Computed values

* orthorhombic CuCaO2Br [#63]: r²SCANh net moment 0.0 μB per atom
* trigonal IrLi2 [#164]: r²SCAN energy of formation -0.2 eV per atom